First-principles data

Task: estimate the r²SCAN+rVV10 result for Nb3VSe2 (space group P4mm).
Answer: density of states within about 0.4 eV of the Fermi level 0.569 states/eV per atom